DFT results

transition-state theory on r2SCAN+rVV10 gives the etch step (*N)SiF3 + HF(g) + NH3(g) → *NH + NH3(g) + SiF4(g) (HF breaking the last Si-N back bond, with NH3 as the proton's relay; once the site has reacted with 2 HF) on β-Si3N4(0001) with 6.0 OH and 6.0 NH per nm² (1.50 nm² cell) (remark: this method missed its lab check on barriers; a lower adsorbed state, with the proton already passed, may exist; a proton is already shared or passed in the adsorbed state; the surface is metastable, as it has a lower form) a log10(k/s⁻¹) for barrier crossing from the adsorbed state at 25 °C of -6.6, a log10(k/s⁻¹) for barrier crossing from the adsorbed state at 250 °C of 1.5 and a log10(k/s⁻¹) for barrier crossing from the adsorbed state at 600 °C of 5.9.

PBEsol predicts that AlN (wurtzite), Mg content 8.33% and Si content 8.33% of cation sites ((0001) growth plane, 0% biaxial strain, disorder represented by a single quasi-random Al$_{40}$Mg$_{4}$Si$_{4}$N$_{48}$ supercell) (remark: not checked against measurements) has a c-axis longitudinal acoustic velocity with piezoelectric stiffening of 10.59 km/s.

ωB97M-V/C-PCM//B3LYP-D4 gives the aqueous cleavage of the B-O bond of B(OH)2-OB(OH)2 (a cluster model of B2O3) by HF2⁻ (3 further explicit waters, etchant at 1 mol/L, associative path) (remark: this method missed its lab check) a Gibbs free energy of activation ΔG‡ at 25 °C for the greatest climb from the reactants or any previously reached minimum of 57.5 kJ/mol and a common logarithm of the transition-state theory (TST) rate per bond per second in 1 molar etchant at 25 °C of 2.7.

r2SCAN ΔSCF on r2SCAN+rVV10 geometries predicts that a surface In atom (bonded to 3 P, and to O of the adsorbate; 0.5 Å below the adsorbate-free surface's top heavy atom) beside intact adsorbed EtOH on bare InP(110) (coverage 0.68 per nm²) (remark: its lab check passed, but had no case like this; its calibration, in a metal, may not carry over) has an In 3d5/2 BE (vs. E$_{vac}$ of the adsorbate-free surface, one-point calibration to experiment) of 449.32 eV.

PBEsol ΔSCF on r2SCAN+rVV10 geometries gives an N atom (in C9H24N3Zr; bonded to 2 C and Zr, and to Si of the surface) of reacted Zr(NEtMe)4 (split into C9H24N3Zr (on O and Si) and C3H8N (on Si)) on dried amorphous SiO2, with strained, exposed Si and 1.4 free OH per nm² (coverage 0.69 per nm²) (remark: not checked against measurements; one small patch, and a learned potential made the glass; the surface is metastable, as it has a lower form; other products may be lower) a ΔE$_{B}$(N 1s) relative to N bound to 2 C and Zr in TEMAZr vapor of 1.98 eV.

scalar-relativistic PBE0 predicts that a free pair of neutral xenon and tantalum atoms (lowest-lying state found, measured from the free-atom dissociation limit) (remark: not checked against measurements; lacks spin-orbit coupling, which matters here) has an interaction energy at a separation of 2 Å of 6.857 eV, an interaction energy at a separation of 2.2 Å of 3.108 eV, an interaction energy at a separation of 2.4 Å of 1.394 eV, an interaction energy at a separation of 2.6 Å of 0.654 eV, an interaction energy at a separation of 2.8 Å of 0.325 eV and an interaction energy at a separation of 3 Å of 0.171 eV.

r2SCAN+rVV10//rev-vdW-DF2 predicts that the decomposition of SiHN(CH$_{3}$)$_{2}$* into SiN(CH$_{3}$)$_{2}$* and H* over Si/Ti-terminated TiSi$_{2}$(131) in the C54 phase (lattice constants ordered a < b < c) (remark: the same calculation in rev-vdW-DF2 missed its lab check) has an activation barrier relative to the adsorbed reactant of 0.60 eV.

DD-PBE0 on HSE06 geometries gives the H$_{i}$-Si$_{C}$ complex in 4H-SiC (4H polytype, charge 0, spin 1/2, on the hexagonal site of C, about Cs symmetry, nucleus: Si with 3 C at 1.85 to 1.88 Å and 1 Si at 2.19 Å, 3.81 Å from the atom with the most spin) (remark: this charge is never the stable one; the isotropic part lacks core polarization) an isotropic hyperfine constant a(²⁹Si) of -133 MHz and an anisotropic ²⁹Si hyperfine constant b (A∥ = a + 2b) of -22.7 MHz.

r2SCAN-D4/SMD//B3LYP-D4 predicts that the cleavage of the Ga–O bond by aqueous F⁻ in the Ga(OH)F(H$_{2}$O)-OGa(OH)$_{2}$(H$_{2}$O) cluster model of Ga$_{2}$O$_{3}$ (3 additional explicit H₂O, etchant at 1 mol L⁻¹, path starting with binding of the new group at the metal center) (remark: this method missed its lab check; the metal has fewer neighbors than in many solids, so may react far more easily than its film; the metal may hold too few waters; ωB97M-V's barriers on metals are below measured ones; forms with a further bridge, which can be much lower, were left out) has a Gibbs free energy of activation ΔG‡ at 25 °C for the greatest climb from the reactants or any previously reached minimum of 23.8 kJ/mol and a common logarithm of the transition-state theory (TST) rate per bond per second in 1 molar etchant at 25 °C of 8.6.

ωB97M-V//PBE0-D3(BJ) gives the gas-phase reaction Rh(EtCp)(chd) → Rh(chd) + EtCp (chd: 1,3-cyclohexadiene) (remark: not checked against measurements; unsure, as CCSD(T) disagrees; a structure keeps a stray imaginary mode) a BDE_298 of 432.2 kJ/mol, a Gibbs free energy of reaction at 298 K and 1 bar of 365 kJ/mol, a Gibbs free energy of reaction at 500 K and 1 bar of 319 kJ/mol and a Gibbs free energy of reaction at 700 K and 1 bar of 273 kJ/mol.

ωB97X-D3(BJ) gives the gas-phase protolysis RuCp2 + CH3OH → Ru(CH3O)Cp + CpH a molar activation entropy from infinitely separated reactants along the singlet reaction path at 1 bar and 298 K of -144.5 J/(mol K) and a ZPE correction to the singlet barrier height measured from the isolated reactants of -9.8 kJ/mol.

r2SCAN+rVV10 gives tetragonal P42/nmc HfO$_{2}$ with Y substituting 3.12% of the cation sites and F substituting 1.56% of the anion sites (zero pressure, one Hf$_{31}$YO$_{63}$F SQS) an average effective coordination number of Y of 7.5, a mean bond distance of Y to its bonded neighbours of 2.275 angstrom, an average effective coordination number of Hf of 6.5, a mean bond distance of Hf to its bonded neighbours of 2.136 angstrom, an average effective coordination number of O of 3.3 and a mean bond distance of O to its bonded neighbours of 2.139 angstrom.

rev-vdW-DF2 predicts that the reaction CHCCHCHCCHC* → CCHCHCCHC* + CH* on Ru(10-11) (remark: not checked against measurements) has a reaction energy with each species adsorbed separately of -1.29 eV.

r2SCAN+rVV10 predicts that a free-standing (211) film of 5 cation layers cut from antipolar orthorhombic (Pbca) HfO2 (indexed on a 10.0 × 5.2 × 5.0 Å cell, at -1.5% biaxial strain, bare) (remark: not checked against measurements) has an in-plane stress σ along the 7.14 Å cell vector (bulk reference at the same strain, + tensile, − compressive) of -7.12 GPa, a σ$_{yy}$ of the identically strained bulk (in-plane y ⊥ 7.14 Å lattice vector, tensile > 0) of -7.29 GPa, an absolute off-diagonal in-plane stress σ$_{xy}$ of the equally strained bulk crystal (x ∥ 7.14 Å lattice vector) of 0.63 GPa, a tensile surface stress along the 7.14 Å in-plane lattice vector (compression negative) of 4.49 N/m, a surface stress τ transverse to the 7.14 Å unit-cell edge (τ > 0 tensile) of 4.45 N/m and an unsigned shear surface stress along the cell's 7.14 Å side of 0.27 N/m.

r2SCAN gives an interfacial Si dangling bond with two Si and one Ge neighbours at HfO$_{2}$/SiO$_{2}$ on Si$_{0.75}$Ge$_{0.25}$(001) coherently strained to Si (0.4 Å into the Si0.75Ge0.25 from interface 1, the upper (001) face of Si0.75Ge0.25 against SiO2, total charge 0, reaction: Si• + H2O → Si-OH + H) (remark: one path at one site in one model; the released atom ends up bonded, not free; an end point may not be fully relaxed; the start differs between HSE06 and r2SCAN; not checked against measurements) an IS energy referenced to the separated reactants, neutral dangling bond and gas-phase H$_{2}$O of -0.20 eV.

LAK on r2SCAN geometries gives an In atom (bonded to 6 O at 2.06 to 2.25 Å) in indium gallium oxide (amorphous, 3 In per 1 Ga) (sample 1, generated by quenching, no defect introduced) (remark: such values missed their lab check, which had only other elements; a learned potential made the glass; the sign means little, as η is near 1) a ¹¹⁵In quadrupolar coupling constant C_Q of 171 MHz.